{"formula": "the reaction MoH2Cp2* + H* → MoHCp2* + H2* on Mo(111)", "xc": "optB88-vdW//rev-vdW-DF2", "remark": "the same calculation in rev-vdW-DF2 missed its lab check; the barrier may be far too high, as the path may not begin at the reactant's lowest pose", "transition-state energy relative to the separately adsorbed reactants [eV]": 1.29}
{"formula": "surface step Ru(OH)F4* + H* → RuF4* + H2O* on the (0001) face of ruthenium", "xc": "optB88-vdW//rev-vdW-DF2", "remark": "the same calculation in rev-vdW-DF2 missed its lab check; the saddle is only one stage's, and another may be higher; DFT didn't follow the whole path", "transition-state energy relative to the separately adsorbed reactants [eV]": 1.21}